a-GaZnO (Ga:Zn = 1:1), O atom (bonded to 2 Ga and 1 Zn; 3.19 Å from the defect) at interstitial H (charge +1; as a hydroxyl; nearest metals Zn at 2.4 Å, Ga at 2.4 Å, Zn at 2.4 Å, Ga at 2.6 Å and Zn at 3.0 Å) / HSE06 on r2SCAN geometries (remark: such values missed their lab check; a learned potential made the glass) / ¹⁷O quadrupolar coupling constant C_Q 4.97 MHz
a-InGaO (In:Ga = 1:5), O atom (bonded to 3 Ga at 1.85 to 1.94 Å), quenched structure 6, no defects / HSE06 on r2SCAN geometries (remark: such values missed their lab check; a learned potential made the glass) / ¹⁷O quadrupolar coupling constant C_Q 6.62 MHz
a-InZnO (In:Zn = 1:1), O atom (bonded to 1 In and 3 Zn; 2.94 Å from the defect) at an O vacancy with one H 4.1 Å away (charge -1; as H on metal; the missing O was bonded to 2 In and 2 Zn; the metals nearest to the vacant site are Zn at 1.6 Å, In at 1.8 Å, In at 2.5 Å, In at 3.1 Å and Zn at 3.3 Å) / LAK on r2SCAN geometries (remark: such values missed their lab check; a learned potential made the glass; metals trap two of the electrons, and in HSE06 such forms are almost never as stable as charge +1) / ¹⁷O quadrupolar coupling constant C_Q 2.53 MHz
amorphous In-Ga oxide (In:Ga = 1:2), O atom (bonded to 3 In; to 3 In and 1 Ga without the defect; 2.27 Å from the defect) at an O vacancy (charge 0; the missing O was bonded to 3 In and 1 Ga; nearest metals Ga at 1.8 Å, In at 2.0 Å, In at 2.0 Å, In at 2.8 Å and In at 3.6 Å) / HSE06 on r2SCAN geometries (remark: such values missed their lab check; a learned potential made the glass) / ¹⁷O quadrupolar coupling constant C_Q 3.59 MHz
InGaZnO4 (amorphous), O atom (bonded to 3 In and 1 Zn; 3.48 Å from the defect) at interstitial H (charge +1; as a hydroxyl; nearest metals Zn at 2.6 Å, In at 2.6 Å, Ga at 2.6 Å, In at 2.7 Å and Zn at 2.8 Å) / DFT-r2SCAN (remark: such values missed their lab check; a learned potential made the glass; includes a lasting rearrangement of the glass) / ¹⁷O quadrupolar coupling constant C_Q 4.64 MHz / electric-field-gradient (EFG) asymmetry η 0.81
Ga2O3 (amorphous), O atom (bonded to 3 Ga; 3.89 Å from the defect) at an O vacancy holding one H (charge -1; as H on metal; the missing O was bonded to 3 Ga; nearest metals Ga at 1.5 Å, Ga at 1.7 Å, Ga at 2.0 Å, Ga at 3.1 Å and Ga at 3.3 Å) / DFT-r2SCAN (remark: such values missed their lab check; a learned potential made the glass; metals trap two of the electrons) / ¹⁷O quadrupolar coupling constant C_Q 6.28 MHz / electric-field-gradient (EFG) asymmetry η 0.46
a-GaZnO (Ga:Zn = 5:1), O atom (bonded to 3 Ga; 3.91 Å from the defect) at interstitial H (charge +1; as a hydroxyl; nearest metals Ga at 2.4 Å, Ga at 2.5 Å, Ga at 2.5 Å, Zn at 3.0 Å and Ga at 3.1 Å) / HSE06 on r2SCAN geometries (remark: such values missed their lab check; a learned potential made the glass) / ¹⁷O quadrupolar coupling constant C_Q 4.46 MHz
amorphous In-Ga-Zn oxide (In:Ga:Zn = 2:1:3), O atom (bonded to 2 In and 2 Zn; 3.63 Å from the defect) at interstitial H (charge +1; as a hydroxyl; nearest metals Zn at 2.5 Å, Zn at 2.5 Å, Zn at 2.6 Å, In at 2.7 Å and In at 3.2 Å) / LAK on r2SCAN geometries (remark: such values missed their lab check; a learned potential made the glass; includes a lasting rearrangement of the glass) / ¹⁷O quadrupolar coupling constant C_Q -2.95 MHz
amorphous phase of In-Ga-Zn-O with 1:3:2 cation stoichiometry, O atom (bonded to 1 Ga and 2 Zn; 3.16 Å from the defect) at an O vacancy (charge 0; the missing O was bonded to 1 In, 1 Ga and 2 Zn; nearest metals In at 1.5 Å, Zn at 1.8 Å, Ga at 2.0 Å, Zn at 2.5 Å and Ga at 3.6 Å) / DFT-r2SCAN (remark: such values missed their lab check; a learned potential made the glass) / ¹⁷O quadrupolar coupling constant C_Q 3.91 MHz / electric-field-gradient (EFG) asymmetry η 0.80
amorphous In-Ga-Zn oxide (In:Ga:Zn = 5:1:6), O atom (bonded to 1 In and 3 Zn; 3.56 Å from the defect) at interstitial H (charge -1; as a hydroxyl; nearest metals Zn at 2.3 Å, Zn at 2.4 Å, Zn at 2.5 Å, In at 2.9 Å and Zn at 2.9 Å) / LAK on r2SCAN geometries (remark: such values missed their lab check; a learned potential made the glass; it may ionize in a larger cell; metals trap two of the electrons, and in HSE06 such forms are almost never as stable as charge +1; includes a lasting rearrangement of the glass) / ¹⁷O quadrupolar coupling constant C_Q -1.64 MHz
a-InGaO (In:Ga = 2:1), O atom (bonded to 2 In and 1 Ga; to 3 In and 1 Ga without the defect; 2.70 Å from the defect) at two interstitial H from a split H2 (charge 0; as one H on metal and a hydroxyl; the metals nearest to either H are In at 1.7 Å, Ga at 2.5 Å, In at 2.7 Å, In at 2.8 Å and In at 3.0 Å) / HSE06 on r2SCAN geometries (remark: such values missed their lab check; a learned potential made the glass) / ¹⁷O quadrupolar coupling constant C_Q 3.71 MHz
amorphous In-Zn oxide (In:Zn = 1:5), O atom (bonded to 2 In and 2 Zn; 3.69 Å from the defect) at an O vacancy (charge 0; the missing O was bonded to 4 Zn; nearest metals Zn at 1.7 Å, Zn at 1.7 Å, Zn at 1.8 Å, Zn at 2.4 Å and Zn at 3.2 Å) / LAK on r2SCAN geometries (remark: such values missed their lab check; a learned potential made the glass) / ¹⁷O quadrupolar coupling constant C_Q 2.55 MHz